Computed values

the reaction Al(N(CH3)2)2* + TiCpCl3* → Al(N(CH3)2)2Cl* + TiCpCl2* on Al-terminated γ-TiAl(110); optB88-vdW//rev-vdW-DF2 (remark: the same calculation in rev-vdW-DF2 missed its lab check; close to its periodic image, so may depend on the cell's size; a lower minimum lies just before the saddle; the top lies below the separated reactants or products); ΔE‡ from the separately adsorbed reactants: -0.27 eV
CH₂ICHO* + O* -> CH₂ICO* + OH* on Ru (0001); optB88-vdW//rev-vdW-DF2 (remark: the same calculation in rev-vdW-DF2 missed its lab check; only an estimate, as no saddle converged; a reactant or product has no intact minimum); ΔE‡ from the separately adsorbed reactants: 1.04 eV
iPr-amd* + CH₃CH₂OH* → HiPr-amd* + CH₃CH₂O* on the Co(0001) surface, HiPr-amd: N,N'-diisopropylacetamidine, iPr-amd: N,N'-diisopropylacetamidinate; RPBE//rev-vdW-DF2; ΔE‡ from the separately adsorbed reactants: 0.47 eV
*Ta(NH)Cl + *H → *Ta(NH) + *HCl step over N-terminated ε-phase TaN(10-11); optB88-vdW//rev-vdW-DF2 (remark: the same calculation in rev-vdW-DF2 missed its lab check; freeing the products takes more than this barrier; probably too high; only an estimate, as no saddle converged; a reactant or product has no intact minimum); ΔE‡ from the separately adsorbed reactants: 3.08 eV
the reaction HI* + O* → OH* + I* on Si-terminated TaSi2(10-12); optB88-vdW//rev-vdW-DF2 (remark: the same calculation in rev-vdW-DF2 missed its lab check; the surface itself rearranges); ΔE‡ from the separately adsorbed reactants: 0.07 eV
reaction H₂* + F* → HF* + H* on Al/Rh-terminated RhAl(110); optB88-vdW//rev-vdW-DF2 (remark: the same calculation in rev-vdW-DF2 missed its lab check); ΔE‡ from the separately adsorbed reactants: 0.74 eV
Si₂H₆* + Cl* → SiH₃SiH₂* + HCl* on Si-terminated NbSi₂(10-12); rev-vdW-DF2 (remark: this method missed its lab check); ΔE‡ from the separately adsorbed reactants: 1.29 eV
the reaction RuO(OH)* + H* → RuO* + H2O* on Al-terminated RuAl(100); optB88-vdW//rev-vdW-DF2 (remark: the same calculation in rev-vdW-DF2 missed its lab check; a lower path, on which other bonds change too, may exist; only an estimate, as no saddle converged); ΔE‡ from the separately adsorbed reactants: 1.24 eV
c-[CCCHCHCHCH]* + O* → c-[CCCCHCHCH]* + OH* on Ir(211); optB88-vdW//rev-vdW-DF2 (remark: the same calculation in rev-vdW-DF2 missed its lab check; the barrier may be too low, as DFT didn't follow the whole path); ΔE‡ from the separately adsorbed reactants: 1.82 eV
CH₂CC* + O* -> CHCC* + OH* on Rh (211); RPBE//rev-vdW-DF2; ΔE‡ from the separately adsorbed reactants: 1.55 eV
reaction TiNBr* + H* → TiN* + HBr* on N/Ti-terminated TiN(100); RPBE//rev-vdW-DF2 (remark: freeing the products takes more than this barrier; only an estimate, as no saddle converged; a reactant or product has no intact minimum); ΔE‡ from the separately adsorbed reactants: 2.19 eV
the reaction Mo(CH2CHCH2)Cp(CO)2* + H* → Mo(CH2CHCH2)(CO)2* + CpH* on Mo(321); RPBE//rev-vdW-DF2 (remark: the barrier may be far too high, as the path may not begin at the reactant's lowest pose; only an estimate, as no saddle converged); ΔE‡ from the separately adsorbed reactants: 2.12 eV
reaction Ti(N(CH3)2)2* + H* → Ti(N(CH3)2)* + HN(CH3)2* on Si/Ti-terminated C54-TiSi2(131) (axes a < b < c); RPBE//rev-vdW-DF2 (remark: the saddle has no imaginary mode on a rigid slab; the surface itself rearranges; the saddle is only one stage's, and another may be higher; DFT didn't follow the whole path); ΔE‡ from the separately adsorbed reactants: 1.36 eV
reaction Al(C2H5)3Cl* + Ti(N(CH3)2)2Cl* → Ti(N(CH3)2)2(C2H5)Cl* + Al(C2H5)2Cl* on Al-terminated Al3Ti(110); optB88-vdW//rev-vdW-DF2 (remark: the same calculation in rev-vdW-DF2 missed its lab check; only an estimate, as no saddle converged); ΔE‡ from the separately adsorbed reactants: 1.06 eV
the reaction WCl6* + SiI3* → WCl5* + SiClI3* on Si-terminated tetragonal WSi2(112); RPBE//rev-vdW-DF2 (remark: only an estimate, as no saddle converged; further bonds break past the saddle); ΔE‡ from the separately adsorbed reactants: 1.74 eV
H₂O* + F* -> HF* + OH* on W (110); optB88-vdW//rev-vdW-DF2 (remark: the same calculation in rev-vdW-DF2 missed its lab check; a lower minimum lies just before the saddle); ΔE‡ from the separately adsorbed reactants: 0.49 eV
surface reaction Me-amd(ads) + H₂O(ads) → HMe-amd(ads) + OH(ads) on Cu(111), HMe-amd: N,N'-dimethylacetamidine, Me-amd: N,N'-dimethylacetamidinate; r2SCAN+rVV10//rev-vdW-DF2 (remark: the same calculation in rev-vdW-DF2 missed its lab check); ΔE‡ from the separately adsorbed reactants: 0.05 eV
reaction H2O* + O* → 2 OH* on Mo/Si-terminated tetragonal MoSi2(110); r2SCAN+rVV10//rev-vdW-DF2 (remark: the same calculation in rev-vdW-DF2 missed its lab check; a lower minimum lies just before the saddle); ΔE‡ from the separately adsorbed reactants: 0.30 eV
the reaction Ta(CH3)I4* + H* → TaI4* + CH4* on Al-terminated Al3Ta(110); r2SCAN+rVV10//rev-vdW-DF2 (remark: the same calculation in rev-vdW-DF2 missed its lab check); ΔE‡ from the separately adsorbed reactants: 0.94 eV
surface reaction IrCl₃(ads) + SiCl₃(ads) → IrCl₂(ads) + SiCl₄(ads) on Si-terminated IrSi(011) (lattice parameters b < a < c); RPBE//rev-vdW-DF2 (remark: a bond is so stretched that an adsorbate may be little more than its pieces; the barrier may be far too high, as the path may not begin at the reactant's lowest pose; the path may not begin at the reactant's pose; further bonds break past the saddle); ΔE‡ from the separately adsorbed reactants: 1.75 eV
reaction H₂* + Cl* → HCl* + H* on Ni/Si-terminated NiSi(111); r2SCAN+rVV10//rev-vdW-DF2 (remark: the same calculation in rev-vdW-DF2 missed its lab check); ΔE‡ from the separately adsorbed reactants: 1.20 eV
reaction Sc(Cp)* + H* → Sc* + CpH* on Sc/Si-terminated ScSi(010) (axes c < a < b); RPBE//rev-vdW-DF2 (remark: the program warned about an electronic state; the saddle is only one stage's, and another may be higher; DFT didn't follow the whole path); ΔE‡ from the separately adsorbed reactants: 2.28 eV
reaction MoO₂Cl₂* + SiCl₃* → MoO₂Cl* + SiCl₄* on the Si-terminated Mo₃Si(110) surface; r2SCAN+rVV10//rev-vdW-DF2 (remark: the same calculation in rev-vdW-DF2 missed its lab check); ΔE‡ from the separately adsorbed reactants: 1.55 eV